Calculated properties

When the gas-phase reaction SiH2Br2 → SiHBr + HBr is calculated with optB88-vdW//ωB97M-V (remark: the same calculation in ωB97M-V missed its lab check on main-group barriers; the saddle lies below the separated products), the activation enthalpy at 298 K (one step) is 228.5 kJ/mol. When the (223) surface of Rh [Fm-3m] (unreconstructed, vicinal to (111)) is calculated with GGA-PBEsol (remark: not checked against measurements), the surface energy is 2.7 J/m2. We ran transition-state theory on HSE06-D3(BJ)//r2SCAN+rVV10 on the reaction N-H* + Ru(EtCp)2 → N-Ru(EtCp)* + EtCpH (Ru(EtCp)2 = bis(ethylcyclopentadienyl)ruthenium) at a full inhibitor layer of methanesulfonic acid (bound by MeSO3H + NH2* → CH3SO3* + NH3; 3.4 per nm²) on amorphous Si3N4 surface with 4.3 NH2 nm⁻² and 4.3 NH nm⁻² (1.16 nm² slab cell, gas phase at 10 Pa) (remark: not checked against measurements; a higher saddle may lie on the way; its edge-sharing tetrahedra may be unusually reactive; one patch of a glass that a learned potential made; the slab has a lower form; with estimated vibrations) and found that its Arrhenius activation energy of the reaction from the adsorbed state (250 °C) is 4.43 eV, its log10 of the rate constant of the reaction from the adsorbed state in s⁻¹ (250 °C) is -29.7, its log10 of the reverse rate constant in s⁻¹ (250 °C) is 5.0 and its log10 of the reaction probability per collision (250 °C) is -41.0. When an O atom (bonded to 1 In and 3 Zn; 2.61 Å from the defect) at an O vacancy (charge +2; the missing O was bonded to 2 In and 1 Zn; nearest metals Zn at 2.1 Å, In at 2.4 Å, In at 2.4 Å, Zn at 3.0 Å and In at 3.3 Å) in amorphous In-Ga-Zn oxide (In:Ga:Zn = 5:1:6) is calculated with HSE06 on r2SCAN geometries (remark: such values missed their lab check; a learned potential made the glass; includes a lasting rearrangement of the glass), the quadrupole coupling C_Q of ¹⁷O is 4.90 MHz. We ran r2SCAN on r2SCAN+rVV10 geometries on a surface Sn atom (bonded to 6 O; 2.0 Å below the surface's top heavy atom; one of 12 alike) of hydroxylated rutile SnO2(110), with 4.7 terminal OH and 4.7 bridging OH per nm² and found that its Bader charge of Sn (ground state) is 2.56 e, its Bader charge of Sn (with the core hole, counting its charge) is 2.88 e and its range of the initial-state Sn 3d5/2 shifts over the like atoms (highest less lowest) is 0.28 eV. We ran a mean-field microkinetic model on optB88-vdW//rev-vdW-DF2 (worse than guessing on published processes) on thermal ALD of NiSi on Ni/Si-terminated NiSi(111) from Ni(iPr-dad)2, then SiH2Cl2 (doses: 10 Pa for 2 s then 100 Pa for 10 s, with 5 s purges, iPr-dad: 1,4-diisopropyl-1,4-diazabutadiene) (remark: this model missed its lab check; growth from the precursor alone may be false; the model has no sink for the precursor's carbon, so any that stays limits growth; some by-products' volatility is assumed; no growth of NiSi, with solid Si3N4 favoured; that may be false, as this functional puts deposition too far uphill) and found that its net Ni growth per cycle (100 °C) is 0.00 atoms/nm², its net Si growth per cycle (100 °C) is 0.00 atoms/nm², its net Ni growth per cycle (300 °C) is 0.00 atoms/nm² and its net Si growth per cycle (300 °C) is 0.00 atoms/nm². When the reactant adduct in the vapor-phase ligand-exchange step Si(OCH3)4 + Al(CH3)3 → Si(CH3)(OCH3)3 + Al(CH3O)(CH3)2 (multiplicity = 1) is calculated with ωB97X-D3(BJ), the Al-O distance (bond that the reaction forms) is 2.02 Å and the Al-O Mayer bond order (bond that the reaction forms) is 0.38. We ran r2SCAN+rVV10 on N/Mo(110) with 4.8 N atoms nm⁻² adsorbed on the originally clean surface (0.84 nm² slab cell) and found that its mean Bader charge before the modification (surface Mo bonded to 1 N of the added atoms) is -0.07 e, its mean Bader charge after the modification (surface Mo bonded to 1 N of the added atoms) is 0.30 e, its mean length of the intact back bonds to Mo before the modification (surface Mo bonded to 1 N of the added atoms) is 2.695 Å and its mean length of the intact back bonds to Mo after the modification (surface Mo bonded to 1 N of the added atoms) is 2.716 Å. We ran r2SCAN on HSE06 geometries on the Fe_i defect in wurtzite gallium nitride [P63mc, No. 186] (charge +1, spin 3/2, about C3v symmetry, nucleus: Ga with 4 N at 1.86 to 2.09 Å and 1 Fe at 2.29 Å, 2.29 Å from the atom with the most spin, mean of 3 alike) and found that its quadrupole coupling eQVzz/h of ⁶⁹Ga is -49.6 MHz and its net spin on the atom (in its Voronoi cell) is -0.009 electrons. We ran GGA-PBEsol on a vacancy on N's site in wurtzite aluminum nitride [P63mc, No. 186] (charge state +1) (remark: a lower structure may have been missed; this charge state may not be the stable one) and found that its distance from the vacant site to Al (the 3 nearest Al) is 1.93 Å and its distance from the vacant site to Al (the 4th nearest Al) is 1.98 Å. We ran HSE06 on r2SCAN geometries on an In atom (bonded to 6 O; 3.37 Å from the defect) at interstitial H (charge -1; as H on metal; nearest metals Zn at 1.7 Å, In at 1.8 Å, Zn at 3.0 Å, In at 3.2 Å and In at 3.3 Å) in a-In-Zn-O (cation ratio In:Zn = 2:1) (remark: such values missed their lab check, which had only other elements; a learned potential made the glass; usually not the lowest form at this charge) and found that its quadrupole coupling C_Q of ¹¹⁵In is 210 MHz. When a C atom (bonded to H and 3 C) of gaseous pentamethylcyclopentadiene (C5Me5H) (single molecule in vacuum) is calculated with r2SCAN on r2SCAN+rVV10 geometries, the Bader charge of C (ground state) is -0.01 e and the Bader charge of C (with the core hole, counting its charge) is -1.10 e. We ran r2SCAN+rVV10 on the reaction Hf(NMe2)4 → C8H23HfN4* + H* (by C-H scission; Hf(NMe2)4 = tetrakis(dimethylamido)hafnium) at a full inhibitor layer of trichloro(propyl)silane (bound by Si(nPr)Cl3 → SiC3H7Cl* + 2 Cl*; 1.3 per nm²), less one molecule per cell, on clean Ru(0001) surface (in-plane cell area 1.57 nm²) (remark: the inhibitors move aside, over an unknown barrier) and found that its Bader charge of the reacting Ru atom at the transition state is 0.07 e, its Bader charge of the reacting C atom at the transition state is 0.21 e and its Bader charge of the reacting H atom at the transition state is -0.04 e. We ran LAK with a full core hole on r2SCAN geometries on an O atom (neighbours Ga at 1.85 Å (which has 4 O), Zn at 1.90 Å (4 O), In at 2.26 Å (6 O), In at 2.32 Å (6 O)) in amorphous InGaZnO4 (defect-free, quenched sample 8, 1 eV broadening, energy scale calibrated to ZnO's measured peak) (remark: such values missed their lab check; a learned potential made the glass) and found that its onset of the O K-edge absorption (where the cross-section reaches 0.25 Mb) is 532.44 eV, its centroid of the O K-edge absorption (over 528 to 548 eV) is 538.60 eV, its peak energy of the O K-edge absorption (1st of 3 peaks) is 534.1 eV, its peak energy of the O K-edge absorption (2nd of 3 peaks) is 538.0 eV and its peak energy of the O K-edge absorption (3rd of 3 peaks) is 544.7 eV. When the gas-phase dissociative electron attachment e⁻ + Si(CF3)Cl → SiCl + CF3⁻ is calculated with PBE0-D3(BJ)//ωB97X-D3(BJ) (remark: not checked against measurements), the thermochemical threshold energy at 0 K is 1.24 eV. When rutile-phase TiO2 ((111) film strained 25% of the way to the lattice of RuO2, space group Imma, the ideal rutile cell's axes a ≤ b, single domain at 0 K and fixed strain) is calculated with GGA-PBEsol (remark: the same calculation in r2SCAN+rVV10 missed its lab check; undoped rutile TiO2 comes out much too soft), the lowest principal static permittivity is 206, the middle principal static permittivity is 236 and the highest principal static permittivity is 640. When a free-standing (001) film of 6 cation layers cut from polar orthorhombic (Pca21) ZrO2 (polar axis c, at -3% biaxial strain, bare, faces named by its polarization as cut) is calculated with r2SCAN+rVV10 (remark: not checked against measurements; the film left that phase as it relaxed, and what it became depends on the search), the mean cation Bader charge in cation layer 1 (counted from the polarization's positive face) is 2.60 e, the mean cation Bader charge in cation layer 2 (counted from the polarization's positive face) is 2.66 e, the mean cation Bader charge in cation layer 3 (counted from the polarization's positive face) is 2.67 e, the mean cation Bader charge in cation layer 4 (counted from the polarization's positive face) is 2.67 e, the mean cation Bader charge in cation layer 5 (counted from the polarization's positive face) is 2.66 e and the mean cation Bader charge in cation layer 6 (counted from the polarization's positive face) is 2.60 e. When gaseous SnClI2⁺ (cation of: chlorodiiodotin) is calculated with ωB97M-V//ωB97X-D3(BJ), the ground-state spin multiplicity is 1. We ran LDA on r2SCAN+rVV10 geometries on a free-standing (-111) film of 6 cation layers cut from monoclinic (P21/c) Hf0.5Zr0.5O2 (Hf and Zr in alternate planes, bare) (remark: not checked against measurements) and found that its surface energy (mean of both faces) is 1.3 J/m2, its energy relative to the bulk monoclinic (P21/c) phase is 306.4 meV per cation and its magnitude of the difference between its faces' vacuum levels is 0.01 eV. When CF⁺ formation from gas-phase CFBr (e⁻ + CFBr → CF⁺ + Br + 2e⁻) is calculated with B2GP-PLYP-D3(BJ)//ωB97X-D3(BJ) (remark: this method's mean absolute error is over its lab check's limit), the thermochemical threshold energy at 0 K is 11.81 eV. When gaseous Ru(cod)(CO) (name: carbonyl(1,5-cyclooctadiene)ruthenium) is calculated with ωB97M-V without VV10//ωB97X-D3(BJ), the dipole moment is 2.07 D. When a nearest-neighbor Sn_Hf–N_i pair in baddeleyite-type hafnium oxide (charge +3, atom: N with 3 O at 1.39 to 1.43 Å, 1 Sn at 2.29 Å and 2 Hf at 2.81 to 2.85 Å, part of the defect) is calculated with HSE06 ΔSCF on r2SCAN geometries (remark: such values missed their lab check), the core-level N 1s binding-energy shift (relative to N on O's site at charge -1) is 9.97 eV. We ran GGA-PBEsol on t-phase Hf0.5Zr0.5O2 (space group P42/nmc) (in-plane lattice fixed to the polar phase's (001) plane at -3% biaxial strain, most stable orientation of this phase, one Hf16Zr16O64 special quasirandom structure) (remark: the same calculation in r2SCAN+rVV10 missed its lab check) and found that its mean static permittivity (at fixed strain) is 46.7, its static permittivity normal to the film (at fixed strain, with its fourfold axis along the film's normal) is 18.4, its lowest principal static permittivity (at fixed strain) is 18.4, its middle principal static permittivity (at fixed strain) is 53.2 and its highest principal static permittivity (at fixed strain) is 68.4. We ran rev-vdW-DF2 on Ir_4 on Si(111):CH3, one CH3 per outermost Si atom (before reaction with the surface) (remark: the same calculation in r2SCAN+rVV10 missed its lab check) and found that its energy of the heaped or upright form less the flat-lying form is -0.71 eV.